Computed values

| compound | symmetry | experiment | functional | result |
|---|---|---|---|---|
| CaZnOS | P63mc | density = 3.66 g/cm³ (hexagonal, calculated from lattice parameters) | DFT-r2SCAN | ρ_calc 3.69 g/cm^3; decomposition energy (negative if stable) 5 meV/atom; energy of cohesion 4.43 eV atom⁻¹ |
| SnCaBa | Pnma, #62 | - | optB86b-vdW | ρ_calc 4.44 g/cm^3; decomposition energy (negative if stable) -46 meV/atom |
| Y2SiS | I4_1/amd, #141 | - | DFT-r2SCAN | ρ_calc 4.25 g/cm^3; decomposition energy (negative if stable) 16 meV/atom; energy of cohesion 5.59 eV atom⁻¹; DOS(EF) 0.15 per eV per atom |
| FeZr6Te2 | P-62m, #189 | - | DFT-r2SCAN | ρ_calc 7.42 g/cm^3; decomposition energy (negative if stable) -7 meV/atom; energy of cohesion 5.36 eV atom⁻¹; DOS(EF) 0.61 per eV per atom |